Simulation summary

Compound & Symmetry & Method & Result \\
\hline
Zr$_5$Si$_3$Sb & #193 & r²SCAN & imaginary part of the interband dielectric function at 3 eV 15; imaginary part of the interband dielectric function at 5 eV 12 \\
CaMg$_2$AgAu$_4$ & #166 & r²SCAN & imaginary part of the interband dielectric function at 0.5 eV 88; imaginary part of the interband dielectric function at 0.75 eV 55; imaginary part of the interband dielectric function at 1 eV 33; imaginary part of the interband dielectric function at 1.25 eV 24; imaginary part of the interband dielectric function at 1.5 eV 23; imaginary part of the interband dielectric function at 2 eV 13 \\
YScCuZn & #216 & r²SCAN & imaginary part of the interband dielectric function at 0.5 eV 41; imaginary part of the interband dielectric function at 0.75 eV 26; imaginary part of the interband dielectric function at 1 eV 18; imaginary part of the interband dielectric function at 1.25 eV 14; imaginary part of the interband dielectric function at 1.5 eV 15; imaginary part of the interband dielectric function at 2 eV 10 \\
MgHf$_2$Nb$_3$N$_6$ & #12 & r²SCAN & imaginary part of the interband dielectric function at 3 eV 7.8; imaginary part of the interband dielectric function at 5 eV 4.8 \\
Rh$_4$IrGa$_5$ & #123 & r²SCAN & imaginary part of the interband dielectric function at 0.5 eV 17; imaginary part of the interband dielectric function at 0.75 eV 18; imaginary part of the interband dielectric function at 1 eV 22; imaginary part of the interband dielectric function at 1.25 eV 21; imaginary part of the interband dielectric function at 1.5 eV 17; imaginary part of the interband dielectric function at 2 eV 15 \\
BaZrZn4 & P6/mmm & r²SCAN & imaginary part of the interband dielectric function at 3 eV 8.8; imaginary part of the interband dielectric function at 5 eV 8.9 \\
Sr$_2$NiIrGa$_4$ & #38 & r²SCAN & imaginary part of the interband dielectric function at 3 eV 8.1; imaginary part of the interband dielectric function at 5 eV 6.1 \\
BaPd$_2$Zn$_2$ & #139 & r²SCAN & imaginary part of the interband dielectric function at 3 eV 9.1; imaginary part of the interband dielectric function at 5 eV 3.2 \\
Ti6GeN & R-3m & r²SCAN & imaginary part of the interband dielectric function at 0.5 eV 37; imaginary part of the interband dielectric function at 0.75 eV 35; imaginary part of the interband dielectric function at 1 eV 32; imaginary part of the interband dielectric function at 1.25 eV 27; imaginary part of the interband dielectric function at 1.5 eV 27; imaginary part of the interband dielectric function at 2 eV 31 \\
ordered SnTe$_{0.5}$Se$_{0.5}$ & #166 & r²SCAN+rVV10 & imaginary part of the interband dielectric function at 3 eV 18; imaginary part of the interband dielectric function at 5 eV 3.1 \\
Sc$_4$ZrN$_4$ & #87 & r²SCAN & imaginary part of the interband dielectric function at 3 eV 4.5; imaginary part of the interband dielectric function at 5 eV 5.3 \\
BaPt$_5$Sn$_2$ & #71 & r²SCAN & imaginary part of the interband dielectric function at 3 eV 8.6; imaginary part of the interband dielectric function at 5 eV 6.3 \\
Ba$_2$PdCuSn$_4$ & #38 & r²SCAN & imaginary part of the interband dielectric function at 0.5 eV 57; imaginary part of the interband dielectric function at 0.75 eV 30; imaginary part of the interband dielectric function at 1 eV 21; imaginary part of the interband dielectric function at 1.25 eV 16; imaginary part of the interband dielectric function at 1.5 eV 14; imaginary part of the interband dielectric function at 2 eV 13 \\
PdPt$_7$Ge$_2$Bi$_2$ & #139 & r²SCAN & imaginary part of the interband dielectric function at 3 eV 11; imaginary part of the interband dielectric function at 5 eV 5.8 \\
BaNiAl$_9$ & #194 & r²SCAN & imaginary part of the interband dielectric function at 0.5 eV 73; imaginary part of the interband dielectric function at 0.75 eV 75; imaginary part of the interband dielectric function at 1 eV 56; imaginary part of the interband dielectric function at 1.25 eV 58; imaginary part of the interband dielectric function at 1.5 eV 45; imaginary part of the interband dielectric function at 2 eV 35 \\
Y$_6$ON$_5$ & #12 & r²SCAN & imaginary part of the interband dielectric function at 0.5 eV 1.2; imaginary part of the interband dielectric function at 0.75 eV 0.35; imaginary part of the interband dielectric function at 1 eV 0.17; imaginary part of the interband dielectric function at 1.25 eV 0.10; imaginary part of the interband dielectric function at 1.5 eV 0.07; imaginary part of the interband dielectric function at 2 eV 0.04 \\
Ba$_4$RhO$_2$ & #63 & r²SCAN+rVV10 & imaginary part of the interband dielectric function at 3 eV 6.5; imaginary part of the interband dielectric function at 5 eV 4.5 \\
MgRh14Ir & P4/mmm & r²SCAN & imaginary part of the interband dielectric function at 0.5 eV 211; imaginary part of the interband dielectric function at 0.75 eV 107; imaginary part of the interband dielectric function at 1 eV 77; imaginary part of the interband dielectric function at 1.25 eV 65; imaginary part of the interband dielectric function at 1.5 eV 52; imaginary part of the interband dielectric function at 2 eV 27 \\
Y$_2$NiB$_{10}$ & #55 & r²SCAN & imaginary part of the interband dielectric function at 3 eV 8.9; imaginary part of the interband dielectric function at 5 eV 8.2 \\
Ba$_4$Cu$_3$Au & #25 & r²SCAN & imaginary part of the interband dielectric function at 0.5 eV 30; imaginary part of the interband dielectric function at 0.75 eV 33; imaginary part of the interband dielectric function at 1 eV 28; imaginary part of the interband dielectric function at 1.25 eV 20; imaginary part of the interband dielectric function at 1.5 eV 17; imaginary part of the interband dielectric function at 2 eV 10 \\
Y$_2$Mg$_3$ & #123 & r²SCAN & imaginary part of the interband dielectric function at 3 eV 8.9; imaginary part of the interband dielectric function at 5 eV 3.9 \\
LaNiO$_3$ & #221 & r²SCAN+U & imaginary part of the interband dielectric function at 0.5 eV 3.7; imaginary part of the interband dielectric function at 0.75 eV 4.4; imaginary part of the interband dielectric function at 1 eV 5.6; imaginary part of the interband dielectric function at 1.25 eV 6.8; imaginary part of the interband dielectric function at 1.5 eV 3.8; imaginary part of the interband dielectric function at 2 eV 2.3 \\
La6SiAs2Te3 & C2/m & r²SCAN+rVV10 & imaginary part of the interband dielectric function at 0.5 eV 1.3; imaginary part of the interband dielectric function at 0.75 eV 1.6; imaginary part of the interband dielectric function at 1 eV 2.0; imaginary part of the interband dielectric function at 1.25 eV 3.8; imaginary part of the interband dielectric function at 1.5 eV 5.0; imaginary part of the interband dielectric function at 2 eV 4.0 \\
Sc$_2$MgAl & #123 & r²SCAN & imaginary part of the interband dielectric function at 0.5 eV 24; imaginary part of the interband dielectric function at 0.75 eV 20; imaginary part of the interband dielectric function at 1 eV 29; imaginary part of the interband dielectric function at 1.25 eV 30; imaginary part of the interband dielectric function at 1.5 eV 37; imaginary part of the interband dielectric function at 2 eV 22 \\
Pt$_{15}$Zn$_4$Sb & #123 & r²SCAN & imaginary part of the interband dielectric function at 0.5 eV 80; imaginary part of the interband dielectric function at 0.75 eV 51; imaginary part of the interband dielectric function at 1 eV 41; imaginary part of the interband dielectric function at 1.25 eV 37; imaginary part of the interband dielectric function at 1.5 eV 38; imaginary part of the interband dielectric function at 2 eV 31 \\
MgRhPdGe & #216 & r²SCAN & imaginary part of the interband dielectric function at 3 eV 9.6; imaginary part of the interband dielectric function at 5 eV 7.8 \\
Eu$_3$Ga$_2$P$_4$ & #15 & r²SCAN & imaginary part of the interband dielectric function at 0.5 eV 15; imaginary part of the interband dielectric function at 0.75 eV 11; imaginary part of the interband dielectric function at 1 eV 7.2; imaginary part of the interband dielectric function at 1.25 eV 5.0; imaginary part of the interband dielectric function at 1.5 eV 3.6; imaginary part of the interband dielectric function at 2 eV 3.3 \\
TiPd$_4$Pt & #12 & r²SCAN & imaginary part of the interband dielectric function at 3 eV 18; imaginary part of the interband dielectric function at 5 eV 5.6 \\
Ag$_8$InGa$_4$ & #12 & r²SCAN & imaginary part of the interband dielectric function at 3 eV 7.8; imaginary part of the interband dielectric function at 5 eV 3.7 \\
Ba$_2$Ir$_3$As$_4$ & #69 & r²SCAN & imaginary part of the interband dielectric function at 3 eV 18; imaginary part of the interband dielectric function at 5 eV 8.9 \\
Ba$_4$AuBi$_2$As$_2$ & #12 & r²SCAN+rVV10 & imaginary part of the interband dielectric function at 3 eV 12; imaginary part of the interband dielectric function at 5 eV 7.1 \\
RhTi$_2$S$_4$ & #12 & r²SCAN & imaginary part of the interband dielectric function at 0.5 eV 40; imaginary part of the interband dielectric function at 0.75 eV 39; imaginary part of the interband dielectric function at 1 eV 27; imaginary part of the interband dielectric function at 1.25 eV 20; imaginary part of the interband dielectric function at 1.5 eV 18; imaginary part of the interband dielectric function at 2 eV 13 \\